Computed values

DFT (PBEsol) gives NaLaHf2O6 (space group I-42m) (+2% uniaxial strain along [001]) (remark: doubtful) an energy relative to the unstrained cell of 4.636 meV/atom.